{"compound": "α-quartz SiO2", "space_group": "P3221", "system": "As on Si's site next to Sn on Si's site, charge 0, spin 1/2, about C1 symmetry, nucleus: O with 1 Si at 1.63 Å and 1 As at 1.83 Å, 1.83 Å from the atom with the most spin", "method": "PBEsol on HSE06 geometries", "remark": "this charge is never the stable one", "isotropic part of the ¹⁷O hyperfine tensor [MHz]": -122, "anisotropic part b of the ¹⁷O hyperfine interaction (A∥ = a_iso + 2b) [MHz]": -35.3, "oxygen-17 quadrupole coupling constant (QCC) [MHz]": -5.69, "net unpaired spin inside the atomic Voronoi polyhedron [electrons]": 0.215}
{"compound": "wurtzite AlN", "space_group": "P63mc, no. 186", "system": "Zn_Al-Mg_Al associate, lowest-energy structure taken separately for each charge", "method": "HSE06", "remark": "the spin is unsure; not checked against measurements", "relaxation volume ΔV_rel of the +1 charge state, Fermi energy at the valence band edge [Å3]": 9.7, "relaxation volume for q = +1, E_F at the CBM [Å3]": 16.7, "gradient of formation energy against tensile biaxial strain, (001) plane, charge +1, p-type limit (E_F at VBM) [meV/%]": -164, "lowest slope of formation energy vs. tensile strain among defect orientations, uniaxial stress along [100], charge +1, Fermi level at the valence band maximum [meV/%]": -73, "upper limit over orientations of the formation energy vs. tensile strain slope, uniaxial stress along [100], charge +1, Fermi energy at the valence band edge [meV/%]": -29}